PtTiS2 in P3m1
functional: r²SCAN
D_calc: 7.23 g cm⁻³
energy relative to competing phases: 375 meV per atom
E_coh: 4.89 eV/atom

thorium sesquiselenide in Pnma
functional: r²SCAN
D_calc: 8.79 g cm⁻³
energy relative to competing phases: -12 meV per atom
E_coh: 5.85 eV/atom
total density of states (TDOS) at EF: 0.47 per eV per atom

LaMg2MnGaP4 in Pnma
functional: r2SCAN+rVV10
D_calc: 3.62 g cm⁻³
energy relative to competing phases: 108 meV per atom
E_coh: 3.99 eV/atom

BaGa4O7 in Pm
functional: r²SCAN
D_calc: 5.64 g cm⁻³
E_coh: 5.06 eV/atom

Ag2Be2SnS5 in C2
functional: r2SCAN+rVV10
D_calc: 4.42 g cm⁻³
energy relative to competing phases: 67 meV per atom
E_coh: 3.92 eV/atom

ScMnNi4 in F-43m
functional: r²SCAN
D_calc: 7.30 g cm⁻³
energy relative to competing phases: -12 meV per atom
E_coh: 4.69 eV/atom
total density of states (TDOS) at EF: 0.84 per eV per atom

Sc3N in I4/mmm
functional: r²SCAN
D_calc: 3.41 g cm⁻³
energy relative to competing phases: 55 meV per atom
E_coh: 5.26 eV/atom
total density of states (TDOS) at EF: 0.52 per eV per atom

SrCu2F6 in Pnma
functional: r²SCAN
D_calc: 4.52 g cm⁻³
energy relative to competing phases: 23 meV per atom
E_coh: 4.28 eV/atom

LiV2O5 in Pnma
functional: r2SCAN+U
D_calc: 3.39 g cm⁻³
energy relative to competing phases: 20 meV per atom

Pd5As3 in Pm
functional: r2SCAN+rVV10
D_calc: 9.95 g cm⁻³
energy relative to competing phases: 58 meV per atom
E_coh: 4.25 eV/atom
total density of states (TDOS) at EF: 0.33 per eV per atom

Cu2Au6Al in P4_2/mnm
functional: r²SCAN
D_calc: 15.58 g cm⁻³
energy relative to competing phases: -6 meV per atom
E_coh: 3.67 eV/atom
total density of states (TDOS) at EF: 0.29 per eV per atom

CrAu7Bi in C2/m
functional: r²SCAN
D_calc: 15.57 g cm⁻³
energy relative to competing phases: 15 meV per atom
E_coh: 3.34 eV/atom
total density of states (TDOS) at EF: 0.28 per eV per atom

Mn2MoO6 in P2/c
functional: r2SCAN+U
D_calc: 4.87 g cm⁻³
energy relative to competing phases: 19 meV per atom

W3Ni in P2_1/m
functional: r²SCAN
D_calc: 17.41 g cm⁻³
energy relative to competing phases: 41 meV per atom
E_coh: 7.12 eV/atom
total density of states (TDOS) at EF: 0.46 per eV per atom

NaHg4SbSe3 in P-43m
functional: r2SCAN+rVV10
D_calc: 7.52 g cm⁻³
energy relative to competing phases: 157 meV per atom
E_coh: 1.90 eV/atom
total density of states (TDOS) at EF: 0.01 per eV per atom

brizziite (sodium antimonate)
functional: r²SCAN
D_calc: 4.94 g cm⁻³
energy relative to competing phases: -86 meV per atom
E_coh: 4.22 eV/atom
measured: density = 4.95 g/cm³ (brizziite, calculated from X-ray cell)